ordered In0.75Ga0.25N (P-43m), +1.2% biaxial strain parallel to (110) / GFN1-xTB (tight binding) / energy relative to the unstrained cell: 2.041 meV/atom / mean in-plane stress, positive in tension: 1.678 GPa
MgZn3S4 (Pm), +1.2% uniaxial strain along [010] / DFT-PBEsol / energy relative to the unstrained cell: 0.637 meV/atom / uniaxial stress, positive in tension: 0.943 GPa
NiCoFe2 (Pmm2), +1.2% shear deformation between [001] and [010] / EAM (force field) / energy relative to the unstrained cell: 0.020 meV/atom / shear stress: 0.111 GPa
4H-SiC, -0.8% biaxial strain parallel to (0001) / PBEsol+D3(BJ) / energy relative to the unstrained cell: 2.514 meV/atom / mean in-plane stress, positive in tension: -5.006 GPa
rock-salt RbBr (Fm-3m), -3% uniaxial strain along [001] / PET-OMAD-S (machine-learned potential) / energy relative to the unstrained cell: 4.035 meV/atom / uniaxial stress, positive in tension: -1.175 GPa
Cd2MnSeTe2 (Imm2), -3% biaxial strain in the (001) plane, other dimensions held / MACE-MPA-0 (machine-learned potential) / energy relative to the unstrained cell: 15.87 meV/atom / mean in-plane stress, positive in tension: -2.732 GPa
Ga2AlSbAs2 (P3m1), -3% uniaxial strain along [11-20], other dimensions held / PET-OMat-S+D3(BJ) (machine-learned potential) / energy relative to the unstrained cell: 7.990 meV/atom / uniaxial stress, positive in tension: -3.452 GPa
MgCd3Te4 (P3m1), +3% uniaxial strain along [11-20], other dimensions held / MACE-MPA-0 (machine-learned potential) / energy relative to the unstrained cell: 4.971 meV/atom / uniaxial stress, positive in tension: 1.452 GPa